compound & system & theory & remark & result \\
\hline
CuAu-ordered GaAlAs$_{2}$ & Ta atom occupying a Ga lattice site, alloy with an ordered atomic arrangement & HSE & - & spectral width of the emission at T = 300 K (e⁻ capture, initial q = +1) 0.20 eV \\
non-crystalline In–Ga–Zn oxide with [In]:[Ga]:[Zn] = 3:1:2 & O atom (bonded to 1 In, 1 Ga and 1 Zn at 1.82 to 2.26 Å), quenched structure 2, no defects & r2SCAN with semicore states & such values missed their lab check; a learned potential made the glass & oxygen-17 quadrupolar coupling C_Q 3.97 MHz \\